First-principles data

According to DD-RSH-CAM, a Si interstitial in WO3 (No. 14) (remark: a further charge may be stable; a lower state may be missing; this method missed its lab check) has a highest stable charge of 4 e and a lowest stable charge of 0.00 e.
At the HSE06 level, P replacing O in hexagonal La2O3 (site 2d, coordinated by 4 La and 3 O at 2.60 Å on average) (remark: a further charge may be stable; not checked against measurements) shows a highest stable charge of 5 e and a lowest stable charge of -1 e.
At the r²SCAN with HSE06 band edges level, Sb on Ti's site in rutile TiO2 (P42/mnm) (remark: a further charge may be stable; this method missed its lab check) shows a highest stable charge of 1 e and a lowest stable charge of 0.00 e.
According to HSE06, Ti on C's site in 3C-SiC (F-43m) (remark: a charge may not be stable; this method missed its lab check) has a highest stable charge of 3 e.
According to DD-RSH-CAM, As replacing O in α-quartz GeO2 (remark: this method missed its lab check) has a highest stable charge of 5 e and a lowest stable charge of -1 e.
At the HSE06 level, Pt on B's site in h-BN (P63/mmc) shows a highest stable charge of 1 e and a lowest stable charge of -3 e.
According to DD-RSH-CAM, Zr replacing Al in YAl3N4 (No. 8) (ordered alloy, Wyckoff position 2a, coordinated by 4 N at an average distance of 1.95 Å) (remark: a further charge may be stable; this method missed its lab check) has a highest stable charge of 1 e and a lowest stable charge of 0.00 e.
At the r²SCAN with HSE06 band edges level, a N interstitial in ZrO2 (No. 29) (remark: a lower state may be missing; a further charge may be stable) shows a highest stable charge of 3 e and a lowest stable charge of -3 e.
At the DD-RSH-CAM level, Er replacing Zn in B4 ZnO (remark: a further charge may be stable; this method missed its lab check) shows a highest stable charge of 1 e and a lowest stable charge of 0.00 e.
According to r²SCAN with HSE06 band edges, Ce replacing Ga in α-GaN (remark: a further charge may be stable; not checked against measurements) has a highest stable charge of 1 e and a lowest stable charge of 0.00 e.
At the DD-RSH-CAM level, a P interstitial in cubic GaSb (remark: a lower state may be missing; this method missed its lab check) shows a highest stable charge of 1 e and a lowest stable charge of -1 e.
At the r²SCAN+rVV10 with HSE06 band edges level, a Cl interstitial in cristobalite-like GeSe2 (No. 122) (remark: a lower state may be missing) shows a highest stable charge of 1 e and a lowest stable charge of -1 e.
According to HSE06, substitutional Re in diamond cubic Si (No. 227) (remark: a charge may not be stable) has a highest stable charge of 1 e.
According to DD-RSH-CAM, substitutional Er in diamond (C) (remark: this method missed its lab check) has a highest stable charge of 2 e and a lowest stable charge of -1 e.
According to HSE06, Zr replacing Si in α-Si3N4 (No. 159) (Wyckoff position 6c, coordinated by 4 N at an average distance of 1.74 Å) (remark: a further charge may be stable) has a highest stable charge of 0.00 e.
At the HSE06 level, Mo on Ga's site in beta-Ga2O3 (C2/m) (on the 4i site with 4 O neighbours at a mean 1.85 Å) (remark: a further charge may be stable) shows a highest stable charge of 3 e and a lowest stable charge of 0.00 e.